First-principles data

Calculations on interstitially incorporated C close to where the SiO₂ film meets the 4H-SiC(11̄00) substrate (0.1 Å into the amorphous SiO2 from interface 1, bonded to 1 C + 1 O + 1 Si at charge +2, bonded to 1 C + 3 Si at charge -2) with HSE06 (remark: one site in one model; shallow levels aren't counted; includes a wider rearrangement of the stack) yield an equilibrium charge state for E_F = E_VBM of 4H-SiC of 2 e and a stable charge state at the CBM of 4H-SiC of -1 e.